First-principles data

Task: estimate the r2SCAN+rVV10 result for ordered InSe0.25S0.75 (Pm) (remark: doubtful: it includes the strain energy of another functional's geometry).
Answer: mixing energy relative to InS and InSe in the R-3m structure 3.330 meV atom⁻¹